First-principles data

When bcc Nb(110)/orthorhombic YF3(111) is calculated with r²SCAN+rVV10 (remark: this method failed a lab check: work of separation), the ideal work of separation (W_sep) is 0.95 J/m2.